Computed values

Compound, Space group, Case, Functional, Remark, Result
amorphous In-Zn oxide (In:Zn = 1:5), -, "Zn atom (neighbours O at 1.93, 1.93 and 2.02 Å; nearest metal Zn at 2.74 Å; 1.94 Å from the defect) at an O vacancy (charge +1; the missing O was bonded to 4 Zn; nearest metals Zn at 1.9 Å, Zn at 1.9 Å, Zn at 2.0 Å, Zn at 2.1 Å and Zn at 3.5 Å)", r2SCAN meta-GGA, a learned potential made the glass; it may ionize in a larger cell; this form is never the stable one in HSE06, integrated s spin density within the atom's PAW sphere 0.032 electrons; p-projected spin density integrated over the atomic PAW sphere 0.038 electrons; d contribution to the atomic spin moment inside the PAW sphere 0.007 electrons
diamond cubic silicon, Fd-3m, "Zn–As defect pair (Zn_Si–As_Si), in its lowest form at each charge", HSE06 hybrid DFT, the spin is unsure; a charge isn't stable at this strain, "ΔE_f at -2% biaxial strain in the (001) plane, lowest-energy defect orientation, q = +1, E_F = E_VBM 127 meV; ΔE_f at +2% biaxial strain in the (001) plane, lowest-energy defect orientation, q = +1, E_F = E_VBM 37 meV; change in defect formation energy at -1% strain under uniaxial stress along [110] for charge state +1, most favorable orientation, Fermi level at the VBM 64 meV; change in defect formation energy at +1% strain under uniaxial stress along [110] for charge state +1, most favorable orientation, Fermi level at the VBM -11 meV"
CaTiO3 crystallized in a perovskite lattice, -, "(111) film at 0% biaxial strain, space group Pmn21, pseudocubic axes a ≤ b ≤ c", DFT (PBEsol), "not checked against measurements; functionals disagree on whether it's polar; the cell is polar, so this may be a frozen ferroelectric's response", ionic polarization P_ion (nominal charges) 7.5 μC cm⁻²
(100) boundary between ferroelectric domains with polarizations 180° apart in tetragonal PbTi0.667Hf0.333O3, -, one random arrangement of 180 sites, r²SCAN+rVV10, -, lattice parameter a of a single domain 3.963 Å; single-domain lattice parameter c 4.150 Å